Compound, Space group, Case, Method, Remark, Result
rhombohedral CdUO4, -, +3% (0001) biaxial strain, PBEsol, -, static dielectric constant 25
tetragonal rubidium indium hydride (Rb2InH5), P4/mmm, -, LDA, -, electron effective mass 0.38 electron masses
CuPt, Pmma, -, LDA, doubtful, mean Fermi velocity 3.185 10⁵ m/s
trigonal zirconium niobium aluminum carbide (Zr3NbAl2C2), P3m1, -, PET-OMat-S (machine-learned potential), -, bulk modulus 129 GPa